DFT (r2SCAN) predicts that a freestanding 1.06-nm-thick (100)-oriented thin film of cubic TiN (space group No. 225) (5 atomic layers thick, top surface covered by an ordered chlorine overlayer at 5.6 atoms nm⁻²) (remark: this method missed its lab check on elements' work functions) has a work function (mean of the top and bottom faces) of 4.23 eV.

r2SCAN on HSE06 geometries gives F at the C position next to vanadium at the Si position in 4H-SiC (4H polytype, charge 0, spin 1, on the hexagonal site of Si and the quasi-cubic site of C, about Cs symmetry, nucleus: Si with 4 C at 1.85 to 1.91 Å, 3.07 Å from the atom with the most spin, mean of 2 alike) a net spin on the atom (in its Voronoi cell) of 0.011 electrons.

r2SCAN+rVV10 gives wurtzite GaN with Ca on 25% of the cation sites and Nb on 12.5% of the cation sites (stress-free, one quasi-random Ga30Ca12Nb6N48 cell, single domain) (remark: not checked against measurements; functionals disagree widely) a piezoelectric constant e33 of 0.27 C/m².

r2SCAN on HSE06 geometries gives Pd at the Ti position in rutile (TiO2) (charge -2, spin 1, about D2h symmetry, nucleus: Ti with 6 O at 1.86 to 2.03 Å, 3.53 Å from the atom with the most spin, mean of 4 alike) (remark: hardly checked against measurements for such a metal; much of the isotropic part may be the PAW potential's error; the orbital term is left out, and may be large; in a test radical the isotropic part was over 25% off the all-electron value) an isotropic ⁴⁷Ti hyperfine coupling a of 0.24 MHz.

LAK on r2SCAN geometries gives an O atom (bonded to 1 In, 2 Ga and 1 Zn at 1.91 to 2.42 Å) in a-InGaZnO (In:Ga:Zn = 2:3:1) (pristine, quenched model 4) (remark: such values missed their lab check; a learned potential made the glass) a quadrupole coupling C_Q of ¹⁷O of 2.62 MHz.

r2SCAN+rVV10 predicts that a shorted capacitor of tetragonal (P4mm) BaTiO3 (001) between Pt(001) electrodes (17 cation planes thick, ending in BaO, fcc Pt strained to fit the film, abrupt single-domain model, with Sr in place of all the outermost cations at its top interface, polarized toward the top interface, planes counted from the interface that the polarization points away from) (remark: not checked against measurements) has a mean cation Bader charge in cation plane 7 of 1.56 e, a mean cation Bader charge in cation plane 8 of 2.29 e, a mean cation Bader charge in cation plane 9 of 1.56 e, a mean cation Bader charge in cation plane 10 of 2.29 e, a mean cation Bader charge in cation plane 11 of 1.56 e and a mean cation Bader charge in cation plane 12 of 2.29 e.

CCSD(T)//ωB97X-D3(BJ) gives O-atom loss on electron ionization of gaseous ReO2Cl3 (products: ReOCl3⁺ + O + 2 e⁻) (remark: not checked against measurements; some of this molecule's thresholds have a large triples correction) a thermochemical threshold energy at 0 K of 13.51 eV.

r2SCAN with HSE06 band edges gives K at an interstitial site in monoclinic B4C (space group No. 8) (remark: a lower state may be missing; the carriers may be the host's own; a further charge may be stable) a highest stable charge of 1 e and a lowest stable charge of 0.00 e.

binary-encounter-Bethe (BEB) theory on G0W0 levels//ωB97X-D3(BJ) predicts that gaseous Rh(acac)(C2H4)2 (name: (acetylacetonato)bis(ethylene)rhodium) (remark: not checked against measurements) has a total electron-impact ionization cross section at 8 eV of 0.0768 Å², a total electron-impact ionization cross section at 10 eV of 1.21 Å², a total electron-impact ionization cross section at 12 eV of 3.03 Å², a total electron-impact ionization cross section at 15 eV of 6.71 Å², a total electron-impact ionization cross section at 20 eV of 14.2 Å² and a total electron-impact ionization cross section at 30 eV of 25.0 Å².

RPBE-D3//r2SCAN+rVV10 predicts that Mo(CO)6 on the fluorinated (111) surface of bixbyite Y2O3 carrying 3.1 bridging F atoms per nm² (0.52 intact molecules per nm²) (remark: not checked against measurements; a bond of the surface opens) has an adsorption energy (negative if bound) of -0.37 eV.

LAK on r2SCAN geometries gives a Ga atom (bonded to 4 O at 1.82 to 1.95 Å) in amorphous In-Ga oxide (In:Ga = 1:1) (defect-free, quenched sample 8) (remark: such values missed their lab check; a learned potential made the glass) a quadrupole coupling C_Q of ⁷¹Ga of 14.5 MHz.

LAK on r2SCAN geometries gives an O atom (bonded to 4 Zn at 1.93 to 2.01 Å) in gallium zinc oxide (amorphous, 1 Ga per 5 Zn) (pristine, quenched model 7) (remark: such values missed their lab check; a learned potential made the glass) a quadrupole coupling C_Q of ¹⁷O of -2.79 MHz.

hybrid DFT (HSE06) gives Al at the Si position next to F at the O position in hafnon (HfSiO4) (charge +1, spin 1/2, about C1 symmetry, nucleus: Si with 4 O at 1.63 Å, 3.28 Å from the atom with the most spin) a net spin on the atom (in its Voronoi cell) of -0.001 electrons and a net p spin on the atom (in its PAW sphere) of -0.001 electrons.

PBEsol on r2SCAN+rVV10 geometries gives a shorted capacitor of polar (Pca21) Hf0.5Zr0.5O2 (001) between W(110) electrodes (8 cation planes thick, ordered alloy, bcc W strained to fit the film, abrupt single-domain model, polarization counted from cubic fluorite, with Mo in place of the metal of the electrode's first plane at its top interface, at the bottom electrode) (remark: the same calculation in r2SCAN+rVV10 missed its lab check; includes any change in the interface's bonding) a change in the electron barrier on polarization switching (pointing away from the electrode minus toward it) of -0.48 eV.

r2SCAN molecular dynamics predicts that the recoil ejection of GeH from the surface of Si0.5Ge0.5(100), with OH on each dimer's Si and H on its Ge, on alternate sides of the row (kick along the outward normal to the group GeH as a whole, which has 2 Ge-Ge and 1 Ge-Si bonds to the surface and whose Ge lies 2.09 Å below the highest atom, 1.22 nm² cell at 0 K, one trajectory after a recoil of 8.068 eV, the departing fragment being the kicked atoms with any ligands that hung on them, less any that have broken away) has a kinetic energy of the departing fragment along the normal (at 11.8 fs) of 7.15 eV, a kinetic energy of the departing fragment along the normal (at 23.8 fs) of 5.35 eV, a kinetic energy of the departing fragment along the normal (at 38.8 fs) of 3.38 eV, a kinetic energy of the departing fragment along the normal (at 57.61 fs) of 2.14 eV, a kinetic energy of the departing fragment along the normal (at 81.94 fs) of 1.37 eV and a kinetic energy of the departing fragment along the normal (at 108.11 fs) of 1.19 eV.

DFT (r2SCAN) gives Ta at the coincidence interface of Ir(111) with Ta-terminated WC-type TaN(0001) (most open Ir site substituted (one solute per 1.02 nm²), 16:13 commensurate cells, misorientation 13.9°, TaN strains 2.7% and 2.7%) (remark: not checked against measurements; an idealized interface, with no sites tried inside the TaN) a segregation energy from a substitutional site in bulk Ir (negative if bound) of 1.41 eV.

HSE06 (relaxed in HSE06) + transition-state theory with r2SCAN prefactors gives hydrogen interstitial (H_i) in amorphous In-W oxide with In:W = 5:1 (mean value over the sites) (remark: a learned potential made the glass; not checked against measurements) a log10 of the lowest-barrier hop's rate per second (charge +1, the proton moves to another O, at 100 °C) of 3.3.

r2SCAN+rVV10 on rescaled rev-vdW-DF2 geometries gives near-surface diffusion of B away from the bulk in Al/Rh-terminated RhAl(110) (1.3 boron atoms per square nanometer, reaching the best surface site from the best buried site no deeper than 2.15 Å) (remark: not checked against measurements; run without spin, though it may be magnetic) an overall barrier (without zero-point energy) of 0.08 eV.

DFT (r2SCAN) predicts that diffusion of the pair of substitutional P and a vacancy on Al sites along the coincidence interface of Al3Sc(111) with Ta-terminated WC-type TaN(0001) (lattices matched 1:4 by surface cells, in-plane rotation 0°, TaN lattice strained to fit by -1.6% and -1.6%) (remark: this method missed its lab check; an idealized interface) has a segregation energy from the same defect in bulk Al3Sc (negative if bound) of -0.17 eV.

rev-vdW-DF2 on r2SCAN+rVV10 geometries gives the reaction W-O + H2O → W-OH + H-O of one molecule with one W-O bond in a-WO3 (for one 1.76 Å W–O bond chosen for its low-energy transition state, attacked W coordinated by 5 O, leaving O by 2 W, W–O–W angle 126°) (remark: the same calculation in r2SCAN+rVV10 missed its lab check on reaction energies; a learned potential made the glass; other bonds change too; its cells are open ones, with large voids; the search is unsure in glasses with a metal) a reaction energy (from the free gas and the empty glass, negative if favourable) of -1.04 eV.

HSE06-D3(BJ)//r2SCAN+rVV10 with a ωB97M-V cluster correction predicts that the reaction O-ZnCl* + H2O → O-Zn(OH)* + HCl (co-reactant's ligand exchange; following O-H* + ZnCl2 → O-ZnCl* + HCl; the grafted Zn is bonded to one O and one OH of the surface) on SiO2(101) (α-cristobalite, 4.9 single silanols/nm²) (1.63 nm² supercell) (remark: r2SCAN+rVV10 missed its lab check on barriers) has an activation barrier (from the adsorbed state) of 1.72 eV, a transition-state energy (relative to the separated reactants) of 0.71 eV, a reverse barrier (from the adsorbed products) of 0.18 eV and an overall barrier (largest rise from any state to a later one, desorption included) of 1.93 eV.

r2SCAN on r2SCAN+rVV10 geometries predicts that one N2 molecule in a-Al3O3N (at one cell's bottleneck, in a ring of 6 Al and 6 O atoms, centred 0.77 Å from the nearest atom of the undisturbed glass, closest contact N to Al 1.92 Å) (remark: not checked against measurements; a learned potential made the glass; bonds of the glass change; for the intact gas, which may also react with the glass; a lower path may be missing) has a barrier to permeation (highest point of the easiest path through the glass, relative to the free gas) of 5.21 eV and a barrier to diffusion (highest point of the easiest path through the glass, relative to the lowest site) of 3.81 eV.

RPBE-D3//r2SCAN+rVV10 predicts that OH adsorbed on GaN(0001), with H on three in four of the top Ga atoms (coverage 0.95 per nm², reacted: OH2 (with H from the surface, on Ga)) (remark: not checked against measurements; the slab has an unscreened polarization field; other products may be lower) has a reactive adsorption energy from the gas (negative if exothermic) of -2.87 eV.

RPBE predicts that grain-boundary diffusion of Sb along the Σ11 (113)[1-10] symmetric tilt boundary of fcc Ir (remark: the same calculation in r2SCAN missed its lab check) has an energy of the substitutional Sb above the most stable state of Sb there of 0.00 eV and an energy of the pair of substitutional Sb and a vacancy on Ir sites above the most stable state of Sb there of 0.48 eV.

PBEsol on r2SCAN+rVV10 geometries predicts that a ferroelectric Pca2_1 Hf0.5Zr0.5O2(001) film sandwiched between Ti-terminated TiN(111) electrodes under short-circuit conditions (8 cation planes thick, ordered alloy, rock-salt TiN strained to fit the film, abrupt single-domain model, polarization counted from cubic fluorite, with 1/2 O removed and 1/2 N added for each outermost cation at its top interface) (remark: not checked against measurements; such voltages were far off in lab checks, mostly with the wrong sign) has a built-in voltage (top electron barrier minus bottom, at zero displacement field) of 0.13 V.

RPBE gives hexagonal BN (space group No. 186) (B4 structure, tensile axis ∥ [10-10], uniaxial stress state) (remark: the same calculation in r2SCAN missed its lab check) an ideal tensile strength (first peak of the true stress) of 61.8 GPa.

r2SCAN-D4//ωB97X-D3(BJ) gives the gas-phase formation of Pt(OOH)F5 and HF from PtF6 and H2O2 by protonolysis (remark: the same calculation in ωB97M-V missed its lab check on transition metals' reaction enthalpies; a species has a lower, rearranged form; strong spin-orbit coupling is left out) a reaction enthalpy at 298 K of -139.2 kJ/mol.

hybrid DFT (HSE06) gives vanadium at the Pb position in antiferroelectric ZrPbO3 (4h Wyckoff site, 8 O neighbours, mean distance 2.73 Å) (remark: less sure for a partly filled d or f shell; the host's gap is unsure; this method missed its lab check) a transition level above valence band (+3/+1) of 1.88 eV, a transition level below conduction band (+3/+1) of 2.04 eV, a transition level above valence band (+1/0) of 2.55 eV, a transition level below conduction band (+1/0) of 1.37 eV, a transition level above valence band (0/-2) of 3.55 eV and a transition level below conduction band (0/-2) of 0.38 eV.

HISS predicts that an O vacancy with 2 Al substituting for 2 neighboring Hf near the a-HfO2/a-InGaZnO4 interface (depth in a-HfO2 = 0.0 Å, relative to interface 1) (remark: one site in one model; shallow levels aren't counted; the defect moves or rebonds away from this site; includes a wider rearrangement of the stack) has a stable charge with the Fermi level at the VBM of amorphous InGaZnO4 of 2 e and a stable charge with the Fermi level at the CBM of amorphous InGaZnO4 of 0.00 e.

DD-r2SCAN predicts that Sb on Al's site in rhombohedral LaAlO3 (space group R-3c) (net spin 1 μB at charge +1 and 0 μB at charge 0) (remark: one charge is never the lowest (negative U)) has a mass-weighted displacement ΔQ between the charge states (+1/0) of 4.75 amu^½ Å and a largest displacement of an atom between the charge states (+1/0) of 0.47 Å.

r2SCAN ΔSCF on HSE06 geometries predicts that an N atom (bonded to 2 Al at 1.84 to 1.94 Å and 2 Ga at 1.90 to 1.91 Å; 4.6 Å from the defect's centre; 1.3 Å into the Al0.25Ga0.75N from the interface at the N face (000-1) of Al0.25Ga0.75N) at an N vacancy (charge +3; 5.8 Å into the Al0.25Ga0.75N from the interface at the N face (000-1) of Al0.25Ga0.75N) in a stack of Si3N4 on polar-face Al0.25Ga0.75N (remark: atoms' shifts narrowly missed their lab check; one small model of the interface) has a core-level N 1s binding-energy shift (relative to the same atom without the defect) of 1.85 eV.

r2SCAN on PBEsol geometries predicts that interstitial S at the dislocation whose line lies at 60° to its 1/2⟨110⟩ Burgers vector in cubic Au (space group No. 225) (1/2⟨110⟩(111) slip system, dislocation line along ⟨110⟩, one defect every 8.7 Å along the dislocation) (remark: this method missed its lab check in other metals) has a binding energy to the dislocation (positive if they attract) of 1.50 eV.